DFT results

amorphous 5:1:6 indium-gallium-zinc oxide, Zn atom (bonded to 4 O; 2.61 Å from the defect) at an O vacancy holding one H (charge +1; as H on metal; the missing O was bonded to 2 In and 2 Zn; nearest metals Zn at 2.2 Å, In at 2.2 Å, Zn at 2.6 Å, Zn at 2.6 Å and In at 2.7 Å) / HSE06 on r2SCAN geometries (remark: such values missed their lab check; a learned potential made the glass) / quadrupole coupling C_Q of ⁶⁷Zn 17.0 MHz
low-density amorphous InGaZnO₄ (5.24 g/cm³), O atom (neighbours Ga at 1.80 Å (which has 4 O), Zn at 1.95 Å (4 O), Ga at 1.95 Å (5 O)), no defects, quench #2, broadening = 1 eV, energy calibrated to expt. ZnO peak / r2SCAN with half a core hole (remark: not checked against measurements; a learned potential made the glass) / peak cross-section of the O K-edge absorption (the only peak) 1.41 Mb
the reaction SiH2* → SiH* + H* on Si-terminated Mo3Si(110) / RPBE//rev-vdW-DF2 (remark: the top lies below the separated reactants or products) / activation barrier from the adsorbed reactant 0.18 eV
H/Si(001)-(2×1) (fully covered apart from the reacting sites), band of the antisymmetric deformation of SiH3 bonded to Ge (2 modes per cell) at the reacting site after the step SiH4(g) → SiH3* + H* (at the two atoms of one dimer (bare Si and bare Ge)), cell area 2.4 nm² / r2SCAN+rVV10 (remark: the product may have lower forms) / harmonic wavenumber (intensity-weighted mean) 939 cm-1 / harmonic wavenumber with D in place of H 673 cm-1
clean ruthenium (0001) surface, reaction Ru(tmm)(CO)3 → Ru(tmm)(CO)2* + CO* (Ru(tmm)(CO)3 = tricarbonyl(trimethylenemethane)ruthenium) at a full inhibitor layer of pyridine (bound by pyridine → pyridine*; 2.5 per nm²), 10 Pa gas pressure, 1.57 nm² cell / transition-state theory on optB88-vdW//r2SCAN+rVV10 (remark: not checked against measurements; from a constrained structure, not a true saddle; the inhibitors move aside, over an unknown barrier; the top may be a constrained point on the way into the layer; with estimated vibrations) / log10 of the rate constant of the reaction from the adsorbed state in s⁻¹ (250 °C) -0.8
I dissociation step SiIOC(CH₃)(CHC(CH₃)(O))(ad) → SiOC(CH₃)(CHC(CH₃)(O))(ad) + I(ad) on the Si-terminated RhSi(011) slab (MnP-type bulk cell with b < a < c) / r2SCAN+rVV10//rev-vdW-DF2 (remark: not checked against measurements) / reaction energy (each species adsorbed separately) 0.56 eV
gaseous WOS2⁺, doublet, rearranged, cation of: oxodisulfidotungsten / ωB97X-D3(BJ) / harmonic wavenumber (mode 1 of 6 in ascending order) 205 cm-1 / harmonic wavenumber (mode 2 of 6 in ascending order) 214 cm-1 / harmonic wavenumber (mode 3 of 6 in ascending order) 378 cm-1 / harmonic wavenumber (mode 4 of 6 in ascending order) 413 cm-1 / harmonic wavenumber (mode 5 of 6 in ascending order) 583 cm-1 / harmonic wavenumber (mode 6 of 6 in ascending order) 1110 cm-1
carbon [Fd3̄m, No. 227], cleavage fracture on (110) planes, cut across the 1.26 Å interlayer gap / DFT-r2SCAN (remark: on a k-mesh that may miss the band edges) / calculated band gap (at a rigid opening of 1.05 Å) 0.00 eV / calculated band gap (at a rigid opening of 1.4 Å) 0.00 eV / calculated band gap (at a rigid opening of 1.9 Å) 0.00 eV / calculated band gap (at a rigid opening of 2.6 Å) 0.00 eV / calculated band gap (at a rigid opening of 3.6 Å) 0.00 eV